First-principles data

We ran DFT-r2SCAN on RbK2PrV2O8 (P-3m1) and found that its nearest neighbours (V–O) is 1.65 Å, its nearest neighbours (Pr–O) is 2.37 Å, its nearest neighbours (K–O) is 2.57 Å and its nearest neighbours (Rb–O) is 3.09 Å.
We ran DFT-r2SCAN on Pd2In2Al (P-3m1) and found that its nearest neighbours (Pd–Al) is 2.64 Å and its nearest neighbours (Pd–In) is 2.76 Å.
We ran DFT-r2SCAN on rhombohedral Cr₃FeMo₂ (R-3m) and found that its nearest neighbours (Cr–Cr) is 2.35 Å, its nearest neighbours (Cr–Fe) is 2.43 Å and its nearest neighbours (Mo–Fe) is 2.77 Å.
When MgRh6Zn5 (Immm) is calculated with DFT-r2SCAN, the nearest neighbours (Rh–Zn) is 2.57 Å and the nearest neighbours (Mg–Rh) is 2.63 Å.
We ran DFT-r2SCAN on monoclinic IrNiTa (C2/m) and found that its nearest neighbours (Ta–Ir) is 2.62 Å and its nearest neighbours (Ta–Ni) is 2.65 Å.
When tetragonal F₇K₃Si (P4/mbm) is calculated with DFT-r2SCAN, the nearest neighbours (Si–F) is 1.69 Å and the nearest neighbours (K–F) is 2.64 Å.
We ran r2SCAN+rVV10 on rhombohedral Ce₃Cs₄Te₈Th (R-3m) and found that its nearest neighbours (Th–Te) is 3.17 Å, its nearest neighbours (Ce–Te) is 3.22 Å and its nearest neighbours (Cs–Te) is 3.78 Å.
We ran DFT-r2SCAN on rhombohedral BiK₄O₈Sc₃ (R-3m) and found that its nearest neighbours (Sc–O) is 2.16 Å, its nearest neighbours (Bi–O) is 2.35 Å and its nearest neighbours (K–O) is 2.63 Å.
When monoclinic Ag₄Mg (C2/m) is calculated with DFT-r2SCAN, the nearest neighbours (Ag–Ag) is 2.88 Å and the nearest neighbours (Mg–Ag) is 2.89 Å.
When monoclinic H₇K₂Ta (C2/c) is calculated with DFT-r2SCAN, the nearest neighbours (Ta–H) is 1.83 Å and the nearest neighbours (K–H) is 2.58 Å.
We ran DFT-r2SCAN on monoclinic GaP₂Sc₆Se₃ (C2/m) and found that its nearest neighbours (Sc–P) is 2.61 Å, its nearest neighbours (Sc–Ga) is 2.68 Å and its nearest neighbours (Sc–Se) is 2.73 Å.
We ran DFT-r2SCAN on orthorhombic Ag₂Mg₈Rh (Immm) and found that its nearest neighbours (Mg–Rh) is 2.79 Å and its nearest neighbours (Mg–Ag) is 2.80 Å.
We ran DFT-r2SCAN on orthorhombic AlGeY (Cmcm) and found that its nearest neighbours (Al–Ge) is 2.71 Å and its nearest neighbours (Y–Ge) is 2.95 Å.
When orthorhombic Ga₂PtSr₃ (Pnma) is calculated with DFT-r2SCAN, the nearest neighbours (Pt–Ga) is 2.56 Å, the nearest neighbours (Sr–Pt) is 3.15 Å and the nearest neighbours (Sr–Ga) is 3.21 Å.
When monoclinic Br₆KNp₂ (C2/m) is calculated with r2SCAN+rVV10, the nearest neighbours (Np–Br) is 2.91 Å and the nearest neighbours (K–Br) is 3.21 Å.
When trigonal MnO₆SnTe (P321) is calculated with r2SCAN+U, the nearest neighbours (Te–O) is 1.92 Å, the nearest neighbours (Sn–O) is 2.05 Å and the nearest neighbours (Mn–O) is 2.12 Å.
When hexagonal KNa₁₁ (P6/mmm) is calculated with DFT-r2SCAN, the nearest neighbours (Na–Na) is 3.54 Å and the nearest neighbours (K–K) is 3.75 Å.
We ran DFT-r2SCAN on triclinic Ba₈CaO₂₄Sr₃W₄ (P-1) and found that its nearest neighbours (W–O) is 1.91 Å, its nearest neighbours (Ca–O) is 2.32 Å, its nearest neighbours (Sr–O) is 2.41 Å and its nearest neighbours (Ba–O) is 2.66 Å.
When monoclinic BaGeLi₂STe₃ (Cm) is calculated with r2SCAN+rVV10, the nearest neighbours (Ge–S) is 2.23 Å, the nearest neighbours (Li–S) is 2.50 Å, the nearest neighbours (Ge–Te) is 2.58 Å and the nearest neighbours (Ba–S) is 3.31 Å.
We ran DFT-r2SCAN on rhombohedral AgNi₈Y₃ (R3m) and found that its nearest neighbours (Ni–Ni) is 2.45 Å, its nearest neighbours (Y–Ni) is 2.79 Å and its nearest neighbours (Ni–Ag) is 2.84 Å.
When monoclinic BiCo₂GaS₆ (P2₁/m) is calculated with DFT-r2SCAN, the nearest neighbours (Co–S) is 2.22 Å, the nearest neighbours (Ga–S) is 2.25 Å and the nearest neighbours (Bi–S) is 2.61 Å.
When trigonal Ag₃In₂SbSe₆ (P-3m1) is calculated with DFT-r2SCAN, the nearest neighbours (In–Se) is 2.79 Å, the nearest neighbours (Ag–Se) is 2.83 Å and the nearest neighbours (Sb–Se) is 2.87 Å.
We ran DFT-r2SCAN on rhombohedral AlFe₈Nb₃ (R3m) and found that its nearest neighbours (Fe–Fe) is 2.40 Å, its nearest neighbours (Nb–Fe) is 2.79 Å and its nearest neighbours (Fe–Al) is 2.81 Å.
We ran DFT-r2SCAN on tetragonal AgSc₃Zr₂ (P4/mmm) and found that its nearest neighbours (Sc–Ag) is 2.99 Å, its nearest neighbours (Sc–Zr) is 3.19 Å and its nearest neighbours (Sc–Sc) is 3.24 Å.
We ran DFT-r2SCAN on tetragonal Nb₅Sb₂Ti (P-4m2) and found that its nearest neighbours (Ti–Nb) is 2.62 Å, its nearest neighbours (Nb–Nb) is 2.64 Å and its nearest neighbours (Nb–Sb) is 2.92 Å.
When hexagonal CaCuIn (P-62m) is calculated with DFT-r2SCAN, the nearest neighbours (Cu–In) is 2.77 Å and the nearest neighbours (Ca–Cu) is 3.04 Å.
We ran DFT-r2SCAN on rhombohedral Ir₂La₃ (R-3) and found that its nearest neighbours (La–Ir) is 2.92 Å.
When tetragonal AuBa₂Ga₃In₄ (P-4m2) is calculated with DFT-r2SCAN, the nearest neighbours (In–Ga) is 2.74 Å, the nearest neighbours (Au–In) is 2.79 Å and the nearest neighbours (Ba–In) is 3.65 Å.
We ran r2SCAN+rVV10 on triclinic C₁₁H₄F₃NS (P-1) and found that its nearest neighbours (C–H) is 1.08 Å, its nearest neighbours (C–N) is 1.31 Å, its nearest neighbours (C–F) is 1.33 Å, its nearest neighbours (C–C) is 1.38 Å and its nearest neighbours (C–S) is 1.73 Å.
When monoclinic CuFeO₁₂V₄ (C2) is calculated with r2SCAN+U, the nearest neighbours (V–O) is 1.64 Å, the nearest neighbours (Fe–O) is 1.97 Å and the nearest neighbours (Cu–O) is 2.00 Å.
We ran DFT-r2SCAN on MgFe6Al6 (Immm) and found that its nearest neighbours (Fe–Fe) is 2.48 Å, its nearest neighbours (Fe–Al) is 2.52 Å and its nearest neighbours (Mg–Al) is 2.78 Å.
When monoclinic O₅PaSiTl (C2/c) is calculated with DFT-r2SCAN, the nearest neighbours (Si–O) is 1.64 Å, the nearest neighbours (Pa–O) is 2.11 Å and the nearest neighbours (Tl–O) is 2.63 Å.